DFT results

With PBE+D3(BJ), we obtain for rhombohedral Pt3Se4S2 [R3, rhombohedral] ((0001) biaxial strain, ε = -2%) a total energy per atom referenced to zero strain of 9.610 meV/atom and a half-trace of the in-plane stress tensor (compression negative) of -4.086 GPa.
With GGA-PBEsol, we obtain for rhombohedral ZnAuAlO4 [R3m, rhombohedral] (at p = 8 GPa) an atomic volume of 10.9 Å³/atom.